Computed values

Compound & Space group & Case & Method & Result \\
\hline
Y$_2$PtCuAl$_4$ & Amm2, No. 38 & - & PBEsol & density of states N(E) averaged over approximately E$_F$ ± 0.2 eV 0.277 states/eV per atom; shear modulus (VRH average) 63.72 GPa; E$_{VRH}$ 158.3 GPa; Hill-averaged Poisson ratio 0.242; v$_L$ (polycrystal) 5.479 km/s; transverse elastic wave velocity in the polycrystal 3.196 km/s \\
LaAg$_2$Al$_2$ & I4/mmm, No. 139 & at 6 GPa & HSE06 & mean atomic volume 20.2 Å3/atom \\
BaSrAsI & R3m & on the lattice of BaSrSbI & PBEsol & calculated minimum direct band gap 1.464 eV \\
Tl$_2$FBr & R$\bar{3}$m, No. 166 & - & HSE06 & calculated minimum direct band gap 2.920 eV \\
BaSrPtBr & P2$_1$/m, No. 11 & - & MACE-MPA-0 (machine-learned potential) & formation enthalpy -1.32 eV per atom \\
R-13 & Cmc2$_1$, No. 36 & at 6 GPa & HSE06+BSE & E$_b$^exc of the direct-exciton ground state 3.489 eV; energy of the first bright exciton 7.265 eV; index of refraction n at a wavelength of 589 nm accounting for electron-hole attraction 1.621 \\
Zr$_6$AlC & R$\bar{3}$, No. 148 & - & HSE06 & density of states N(E) averaged over approximately E$_F$ ± 0.2 eV 0.710 states/eV per atom \\
Tl$_2$CdF$_4$ & I4/mmm, No. 139 & - & EV93 & calculated minimum direct band gap 4.091 eV \\
Ca$_2$Li$_3$ & P$\bar{3}$m1, No. 164 & - & PET-MAD-S 1.6 (machine-learned potential) & shear modulus (VRH average) 8.63 GPa; E$_{VRH}$ 21.41 GPa; elastic tensor component C$_{11}$ 21.71 GPa; elastic tensor component C$_{12}$ 10.13 GPa; elastic tensor component C$_{13}$ 9.03 GPa; elastic tensor component C$_{33}$ 23.91 GPa \\
RbCaIrH$_6$ & F$\bar{4}$3m, No. 216 & - & MACE-MPA-0 (machine-learned potential) & shear modulus (VRH average) 16.12 GPa; E$_{VRH}$ 42.74 GPa; elastic tensor component C$_{11}$ 72.15 GPa; elastic tensor component C$_{12}$ 25.35 GPa; elastic tensor component C$_{44}$ 12.51 GPa; Hill-averaged Poisson ratio 0.326 \\
Sr$_6$ZrO$_8$ & Fm$\bar{3}$m, No. 225 & - & DD-PBE0+SOC & calculated electronic band gap 6.43 eV \\
LaTiCu$_2$Ga & I$\bar{4}$m2, No. 119 & - & PET-MAD-S 1.6 (machine-learned potential) & formation enthalpy -0.28 eV per atom \\
BaSrCa$_2$Sb$_2$O & I4mm, No. 107 & - & PBEsol & elastic tensor component C$_{13}$ 23.46 GPa; elastic tensor component C$_{33}$ 68.47 GPa; elastic tensor component C$_{44}$ 22.93 GPa; Hill-averaged Poisson ratio 0.231; v$_L$ (polycrystal) 4.206 km/s; transverse elastic wave velocity in the polycrystal 2.488 km/s \\
barium peroxide & Immm, No. 71 & - & HSE06 & calculated electronic band gap 3.98 eV \\
SiGeO$_4$ & Cc, No. 9 & - & r2SCAN & mean atomic volume 15.5 Å3/atom \\
NbCr2C2N & Amm2 & - & LDA (VWN) & density of states N(E) averaged over approximately E$_F$ ± 0.4 eV 0.392 states/eV per atom \\
Ag$_2$MgSnCl$_6$ & R3, No. 146 & - & r2SCAN & effective mass of electrons 0.85 m_e \\
HfRu$_2$Si$_2$ & I4/mmm, No. 139 & - & PBEsol & bulk modulus K 210 GPa \\
MgZn$_7$O$_8$ & P3m1, No. 156 & -1.5% biaxial strain in the (0001) plane & HSE06 & calculated electronic band gap 2.81 eV \\
W$_2$AlSb$_3$ & P$\bar{4}$m2, No. 115 & - & HISS & density of states N(E) averaged over approximately E$_F$ ± 0.2 eV 0.597 states/eV per atom \\
HgZn4S3Te2 & Imm2 & - & PET-OMat-S+D3(BJ) (machine-learned potential) & formation enthalpy -0.52 eV per atom \\
ZnInCd$_3$ & Cm, No. 8 & on the lattice of ZnInGa3 & PBEsol & density of states N(E) averaged over approximately E$_F$ ± 0.2 eV 0.402 states/eV per atom \\
ZrTi$_3$Cu$_4$ & P4mm, No. 99 & - & TM & calculated electronic band gap 0.00 eV \\
TiRuNi$_2$ & P4/mmm, No. 123 & - & LDA (VWN) & density of states N(E) averaged over approximately E$_F$ ± 0.2 eV 1.184 states/eV per atom; average Fermi velocity 2.412 10⁵ m/s \\